DFT results

CH3C(O)CHC(CH2)O* dissociation into CH3C(CH)O* and CH2CO* on Cu(111) by rev-vdW-DF2 (remark: not checked against measurements) => ΔE of reaction with adsorbates at infinite separation 1.32 eV
α-cristobalite SiO2(101) (4.9 single silanols per nm²) with adsorbed GeCl4, 0.61 intact molecules per nm² by r2SCAN+rVV10 => shortest non-bonded adsorbate Cl to surface O distance 3.16 Å, largest Δd(Ge-Cl) on adsorption 0.003 Å
monoclinic zirconium dioxide, substitutional S on the O site, on O bonded to 3 Zr at 2.09 Å on average, magnetization 1 μB per cell at charge +3 and 0 μB per cell at charge +2, not the lowest-energy form at charge +2 by DFT-HSE06 (remark: it has rearranged away from the named sites; one charge is never the lowest (negative U); the host also self-traps holes; such energies were too low in their lab check) => vertical photoluminescence energy for hole capture at charge +2 0.08 eV, vertical optical ionization energy, hole to the valence band, initial charge state +3 2.18 eV
the gas-phase dissociative electron attachment e⁻ + SiOCl(OH) → SiOCl⁻ + OH by r2SCAN-D4//ωB97X-D3(BJ) (remark: not checked against measurements) => thermochemical threshold at 0 K 2.12 eV
zincblende Ge0.5Si0.5, substitutional Hf on the Si site by DFT-HSE06 (remark: a charge may not be stable) => highest stable defect charge state 2 e, minimum stable charge state 0.00 e
Si3N4/Si(111), N dangling bond (backed by three Si) (charge -1; 5.1 Å into the amorphous Si3N4 from the interface; nearest its centre are N at 0.0 Å, Si at 1.7 Å and Si at 1.8 Å) in a stack by PBEsol on HSE06 geometries (remark: atoms' shifts narrowly missed their lab check; one small model of the interface) => defect-induced N 1s BE shift in the initial-state approximation (one atom, 2.9 Å from the defect center) -0.57 eV, initial-state N 1s BE shift due to the defect for the atom with the lower of 2 distinct values 3.0 Å from its center -0.65 eV, average initial-state N 1s BE shift due to the defect for the 3 atoms in the higher-valued of 2 groups 3.0 Å from its center -0.52 eV, defect-induced N 1s BE shift in the initial-state approximation (one atom, 3.1 Å from the defect center) -0.59 eV, defect-induced N 1s BE shift in the initial-state approximation (one atom, 3.2 Å from the defect center) -0.62 eV, initial-state Si 2p BE shift due to the defect for the atom with the lower of 2 distinct values 3.4 Å from its center -0.48 eV
electron-induced loss of a singly charged chlorine cation from gas-phase CH2FCl leaving neutral CH2F and 2 free electrons by B2GP-PLYP-D3(BJ)//ωB97X-D3(BJ) (remark: this method's mean absolute error is over its lab check's limit) => thermochemical threshold at 0 K 16.37 eV
Al2=O• dangling bond near the a-Al2O3/1L MoS2 interface, distance from interface 1 into the amorphous Al2O3: 1.2 Å by TASK (remark: one site in one model; a metastable level in HSE06; the same calculation in HSE06 missed its lab check) => 0/-1 transition energy above the valence-band top of single-layer MoS2 0.07 eV
pristine Al(111), F atom (in F5Mo; bonded to Mo) of the adsorbed product of the step MoF6 → MoF5* + F*, at a coverage of 0.91/nm² by PBEsol ΔSCF on r2SCAN+rVV10 geometries (remark: not checked against measurements; the product may have lower forms; a charge-transfer final state, so the main line may lie higher) => ΔBE(F 1s) vs. F bonded to Mo in MoF6(g) (adsorbate-free surface work function Φ added) -5.67 eV
Na3B20 [Cmmm], r2SCAN structure, axes c < a < b by LAK + Boltzmann transport with a constant relaxation time (remark: the same calculation in r2SCAN missed its lab check on Hall coefficients for a constant mean free path; a component's sign depends on the scattering that is assumed; so anisotropic that a polycrystal's value can lie far from the mean) => ordinary Hall effect (OHE) coefficient in a weak a-axis magnetic field at 295 K (negative for electrons) 23.0 ×10⁻¹⁰ m³/C, low-field Hall coefficient R_0 for H ∥ b at T = 295 K 5.17 ×10⁻¹⁰ m³/C, low-field ordinary Hall coefficient R_H at 295 K for B ∥ c 12.1 ×10⁻¹⁰ m³/C, directional mean of the ordinary Hall coefficient for ω_cτ ≪ 1 at 295 K (R_H < 0 for electrons) 13.4 ×10⁻¹⁰ m³/C
the gas-phase dissociative electron attachment e⁻ + TeEtCl → TeCl⁻ + C2H5 by ωB97M-V//ωB97X-D3(BJ) (remark: not checked against measurements) => thermochemical threshold at 0 K -0.15 eV
Si₂Ge≡Si• defect at a HfO2/SiO2 dielectric on Si0.75Ge0.25(001) pseudomorphic to Si, 0.4 Å into the Si0.75Ge0.25 from interface 1, the upper (001) face of Si0.75Ge0.25 against SiO2, total charge +1, reaction: Si-H + H in a bond of the channel → bare Si + H2 by DFT-HSE06 (remark: one path at one site in one model; the reactants have a lower arrangement; this method missed its lab check) => reactant-state energy relative to the separated neutral dangling bond, H2 gas molecule and hole at the top of the Si0.75Ge0.25 valence band -0.19 eV